DFT results

Pb2CdSn3S6 (C2/m) was studied in GGA-PBEsol, where its calculated smallest valence-to-conduction band gap at the same k-point equals 0.272 eV. Within r²SCAN, Sn3Si5 (I-42m) is found to have an electron effective mass m* of 0.26 m_e. Mg3MnSe2Te2 (R3m) was studied in r²SCAN (remark: not the ground state), where its magnetization M equals 0.62 μ_B/atom. Within GGA-PBEsol, VGaFe2 (P4/mmm) is found to have a calculated band gap of 0.00 eV. dolomite CaMgC2O6 (R-3) (+1% uniaxial deformation along [0001]) was studied in r²SCAN, where its mean strain normal to the load axis equals -0.218 %. Cs4SnPbSb4 (I222) was studied in DFT-LDA, where its ΔHf equals -0.38 eV/atom. Within DFT-LDA, CoNiGeSi (Pmn21) (remark: doubtful) is found to have an electronic density of states near the Fermi level (within about 0.2 eV) of 0.340 states/eV per atom. Cd2Zn2S3Te (R3m) (ε_biax = -2% in the (0001) plane) was studied in HISS+SOC, where its calculated band gap equals 0.36 eV. Within r²SCAN-L, GeZr2C3 (P3m1) is found to have a cell volume per atom of 15.1 A^3/atom. LiFeBr4 (I-4) was studied in HSE, where its cell volume per atom equals 35.0 A^3/atom. Within GGA-PBEsol, Ba4AsSbBr2 (P2/m) (remark: doubtful) is found to have an orientationally averaged effective hole mass (harmonic average) of 0.615 m_e. HfTi2N2 (Immm) (at 10 GPa) was studied in vdW-DF3-opt2, where its electronic density of states near the Fermi level (within about 0.2 eV) equals 0.396 states/eV per atom. Within r²SCAN+rVV10, GeC2O4 (C2/c) is found to have a lowest zone-center optical phonon frequency (negative if imaginary) of 76.25 cm^-1. Within GGA-PBEsol, Ga2Se2S (Cm) is found to have an electron effective mass m* of 0.22 m_e. Within r²SCAN, In3Ga2As4Sb (R3m) (ε_biax = +2% in the (0001) plane) is found to have an E_strained − E_unstrained of 7.915 meV/atom and a mean in-plane normal stress in the tension-positive convention of 2.230 GPa. Ta4Cr3 (P6/mmm) (+1.2% uniaxial deformation along [0001]) was studied in PET-OMat-S (machine-learned potential), where its cell volume per atom equals 15.6 A^3/atom.